DFT results

r2SCAN predicts that half-Heusler MnCoTe (uniaxially strained by +3% along [111], zero transverse strain) has a wavenumber of the lowest-lying optical phonon at the Brillouin zone centre (negative if imaginary) of 170.5 1/cm.
MACE-MPA-0 (machine-learned potential) gives Ba3Au2Hg2As4 in No. 164 a volume per atom of 28 Å³ per atom.
r2SCAN predicts that Zn2Hg2SeTe3 in Pmm2 has a volume per atom of 30 Å³ per atom.
r2SCAN predicts that BaSrTe2 in P4/mmm has a volume per atom of 41 Å³ per atom.
rMS-RPBEl gives L12 Cu3Al a density of states within about 0.2 eV of the Fermi energy of 0.296 states/eV per atom and a Fermi-surface average of vF of 10.66 10⁵ m/s.
LDA predicts that ordered Ga0.4Al0.6N in No. 160 has a harmonic average of the effective mass of holes over crystal directions of 0.581 m_0.
PET-OMAD-S+D3(BJ) (machine-learned potential) predicts that Ga4AlAs3Sb2 in R3m (remark: without LO-TO splitting) has a highest-frequency Γ mode without LO–TO splitting of 366 1/cm.
r2SCAN gives Cs2Ca2AsP in P4mm a formation energy per atom of -1.0 eV atom⁻¹.
r2SCAN+SOC gives YAuSSe in No. 35 a formation energy per atom of -1.4 eV atom⁻¹.
PBEsol gives NaO3 in No. 44 a density of states within about 0.4 eV of the Fermi energy of 0.394 states/eV per atom and a highest zone-center phonon frequency of the computed cell of 1079 1/cm.
PBEsol predicts that Pb3Hf2ZrO9 in No. 156 has a harmonic average of the effective mass of holes over crystal directions of 0.880 m_0, a shear modulus (VRH average) of 60.30 GPa, an aggregate Young's modulus Y (VRH) of 157.7 GPa, a c11 of 245.5 GPa and a c12 of 105.8 GPa.
HSE06 gives CdGeBr6 in No. 148 a volume per atom of 29 Å³ per atom.
PET-MAD-S 1.6 (machine-learned potential) gives ordered InP0.5Sb0.5 in No. 156 a shear modulus (VRH average) of 24.08 GPa, an aggregate Young's modulus Y (VRH) of 62.61 GPa, a c11 of 84.26 GPa, a c12 of 36.44 GPa, a c13 of 31.15 GPa and a c33 of 104.2 GPa.
TM gives Cu3TaS3Te in No. 160 a volume per atom of 21 Å³ per atom.
HSE06 predicts that WFe4 in No. 139 has a net spin moment of 2.1 μB/atom.
LDA gives H2HgF4 in No. 12 (under 3 GPa pressure) a calculated direct band gap of 2.377 eV.